Simulation summary

Compound, Space group, System, Theory, Lowest zone-centre optic mode frequency (negative when imaginary) [cm^-1]
NbMoPd, P4/nmm, +2% biaxial strain in the (001) plane, CHGNet 0.3.0 (machine-learned potential), 60.29